Computed values

platinum (space group Fm-3m), P substituting for Pt at the (111) coherent twin boundary | r2SCAN (remark: not checked against measurements; a lower structure may be missing) | segregation energy (on the site nearest the fault plane, negative if bound) -0.453 eV
Pd_Si in ScSi(010) (Sc-terminated, site depth 2.1 Å), lattice constants c < a < b | RPBE on rescaled rev-vdW-DF2 geometries (remark: the same calculation in rev-vdW-DF2 missed its lab check on pure metals; reference state: run without spin, though it may be magnetic) | segregation energy (from the like site 5.4 Å deep, negative if this site is favored) -0.14 eV
titanium (space group P63/mmc), iron on the titanium sublattice at the γus configuration for (10-10) slip by 1/3[-12-10] | r2SCAN (remark: not checked against measurements; this method probably overstates the magnetism) | segregation energy (on the site nearest the fault plane, negative if bound) -0.029 eV | segregation energy (on the lowest site near the fault, negative if bound) -0.287 eV
silicon carbide (space group P63mc), O_C at a triple Shockley stacking fault (3SSF) of type (5,3) on (0001), 4H stacking, Zhdanov indices ordered towards the Si face, total charge 0 e | r2SCAN (VASP) (remark: not checked against measurements; a lower structure may be missing) | segregation energy (on the site nearest the fault plane, negative if bound, from the bulk's cubic site) -0.118 eV | segregation energy (on the lowest site near the fault, negative if bound, from the bulk's cubic site) -0.403 eV
ZnS (space group F-43m), Se on S's site at the intrinsic stacking fault on (111), charge 0 | PBEsol on r2SCAN geometries (remark: not checked against measurements) | segregation energy (on the site nearest the fault plane, negative if bound) -0.003 eV
H in place of one Ni atom in the top plane of the Ni-terminated δ-Ni2Si(100) surface, axes b < a < c, H sits at the side of the vacancy, whose formation is included | rev-vdW-DF2 (remark: this method missed its lab check on pure metals) | segregation energy (from the like site 4.4 Å deep, negative if this site is favored) -1.48 eV
silver (space group Fm-3m), Cd substituting for Ag at the (111) coherent twin boundary | RPBE on rescaled r2SCAN geometries (VASP) (remark: not checked against measurements) | segregation energy (on the site nearest the fault plane, negative if bound) -0.009 eV